1. Bi2AgSr2 (C2/m): r2SCAN+rVV10 unscreened plasma frequency 1.60 eV, root-mean-square Fermi velocity 4.88 ×10⁵ m/s, interconnect figure of merit ρλ 108 ×10⁻¹⁶ Ω m², minimum plasma energy ħω_p 0.92 eV, maximum Drude plasma frequency 2.23 eV, product of bulk resistivity and mean free path (ρ0λ) along the optimal axis 60.3 ×10⁻¹⁶ Ω m²
2. Zn3Rh4Nb2 (C2/m): r2SCAN unscreened plasma frequency 3.70 eV, root-mean-square Fermi velocity 4.47 ×10⁵ m/s, interconnect figure of merit ρλ 17.1 ×10⁻¹⁶ Ω m², minimum plasma energy ħω_p 2.62 eV, maximum Drude plasma frequency 4.79 eV, product of bulk resistivity and mean free path (ρ0λ) along the optimal axis 10.4 ×10⁻¹⁶ Ω m²
3. Zn3AuAg4Ba2 (P-4m2): r2SCAN unscreened plasma frequency 4.63 eV, root-mean-square Fermi velocity 6.65 ×10⁵ m/s, interconnect figure of merit ρλ 16.4 ×10⁻¹⁶ Ω m², minimum plasma energy ħω_p 3.97 eV, maximum Drude plasma frequency 4.93 eV, product of bulk resistivity and mean free path (ρ0λ) along the optimal axis 14.9 ×10⁻¹⁶ Ω m²
4. Mn3SbO8 (P63mc): r2SCAN+U unscreened plasma frequency 1.27 eV, root-mean-square Fermi velocity 1.77 ×10⁵ m/s, interconnect figure of merit ρλ 56.0 ×10⁻¹⁶ Ω m², minimum plasma energy ħω_p 1.19 eV, maximum Drude plasma frequency 1.31 eV, product of bulk resistivity and mean free path (ρ0λ) along the optimal axis 52.2 ×10⁻¹⁶ Ω m²
5. VZrBa2S6 (Fm-3m): r2SCAN unscreened plasma frequency 1.07 eV, root-mean-square Fermi velocity 1.96 ×10⁵ m/s, interconnect figure of merit ρλ 92.4 ×10⁻¹⁶ Ω m², spin polarization of the current 77 %
6. SnPd4Mg2Y (R-3m): r2SCAN unscreened plasma frequency 4.62 eV, root-mean-square Fermi velocity 7.45 ×10⁵ m/s, interconnect figure of merit ρλ 17.9 ×10⁻¹⁶ Ω m², minimum plasma energy ħω_p 3.68 eV, maximum Drude plasma frequency 5.02 eV, product of bulk resistivity and mean free path (ρ0λ) along the optimal axis 15.5 ×10⁻¹⁶ Ω m²
7. Au5Ag12Cu (C2/m): r2SCAN unscreened plasma frequency 7.37 eV, root-mean-square Fermi velocity 11.8 ×10⁵ m/s, interconnect figure of merit ρλ 11.2 ×10⁻¹⁶ Ω m², minimum plasma energy ħω_p 6.95 eV, maximum Drude plasma frequency 7.72 eV, product of bulk resistivity and mean free path (ρ0λ) along the optimal axis 10.2 ×10⁻¹⁶ Ω m²
8. Zn2Ag2Sr (P4/nmm): r2SCAN unscreened plasma frequency 5.56 eV, root-mean-square Fermi velocity 7.57 ×10⁵ m/s, interconnect figure of merit ρλ 12.9 ×10⁻¹⁶ Ω m², minimum plasma energy ħω_p 4.62 eV, maximum Drude plasma frequency 5.98 eV, product of bulk resistivity and mean free path (ρ0λ) along the optimal axis 10.9 ×10⁻¹⁶ Ω m²
9. Nb2MnRu (P4/mmm): r2SCAN unscreened plasma frequency 4.41 eV, root-mean-square Fermi velocity 4.47 ×10⁵ m/s, interconnect figure of merit ρλ 12.5 ×10⁻¹⁶ Ω m², minimum plasma energy ħω_p 3.59 eV, maximum Drude plasma frequency 4.77 eV, product of bulk resistivity and mean free path (ρ0λ) along the optimal axis 10.9 ×10⁻¹⁶ Ω m²
10. LaAu4As (F-43m): r2SCAN unscreened plasma frequency 0.44 eV, root-mean-square Fermi velocity 2.22 ×10⁵ m/s, interconnect figure of merit ρλ 587 ×10⁻¹⁶ Ω m²
11. Ag2Yb (I4/mmm): r2SCAN unscreened plasma frequency 3.79 eV, root-mean-square Fermi velocity 3.46 ×10⁵ m/s, interconnect figure of merit ρλ 15.1 ×10⁻¹⁶ Ω m², minimum plasma energy ħω_p 3.78 eV, maximum Drude plasma frequency 3.81 eV, product of bulk resistivity and mean free path (ρ0λ) along the optimal axis 13.3 ×10⁻¹⁶ Ω m²
12. Y4PdCu3 (Pmm2): r2SCAN unscreened plasma frequency 3.59 eV, root-mean-square Fermi velocity 3.93 ×10⁵ m/s, interconnect figure of merit ρλ 16.1 ×10⁻¹⁶ Ω m², minimum plasma energy ħω_p 2.81 eV, maximum Drude plasma frequency 3.99 eV, product of bulk resistivity and mean free path (ρ0λ) along the optimal axis 12.6 ×10⁻¹⁶ Ω m²